Computed values

compound & space group & theory & reflectance at a wavelength of 450 nm [%] & reflectance at a wavelength of 550 nm [%] & reflectance at a wavelength of 633 nm [%] & reflectance at a wavelength of 650 nm [%] \\
\hline
AuCu₃Mg₄ & P4/mmm, no. 123 & r2SCAN meta-GGA & 81 & 82 & 79 & 79 \\
AlIrTi₄ & C2/m, no. 12 & r2SCAN meta-GGA & 51 & 59 & 59 & 58 \\
Al₄Au₃RhLa₂ & P4̄m2, no. 115 & r2SCAN meta-GGA & 51 & 50 & 54 & 56 \\
Ru₂NaP₂ & I4/mmm, no. 139 & r2SCAN meta-GGA & 40 & 45 & 41 & 41 \\